Simulation summary

We ran PBEsol on the Rh_Zn^{0} defect in RhPt2Zn4 in I4/mmm, #139 (28-atom cell, from the pure elements) and found that its formation enthalpy is 1.63 eV. We ran HSE06 on the Va_Pd^{0} defect (next to 8 Pd and 4 Pt) in Pt2Pd3 in I4/mmm, #139 (25-atom cell, Pd-rich) (remark: doubtful: it includes the strain energy of another functional's geometry) and found that its formation enthalpy is 1.15 eV. We ran HSE06 on the Va_In^{0} defect (site 4 of 5) in In5AlAs6 in Pm, #6 (24-atom cell, from the pure elements) (remark: doubtful: it includes the strain energy of another functional's geometry) and found that its formation enthalpy is 4.35 eV. We ran PBEsol on the Pd_Ga^{0} defect in Y2Pd2Ga in P4/mbm, #127 (30-atom cell, from the pure elements) and found that its formation enthalpy is -0.03 eV.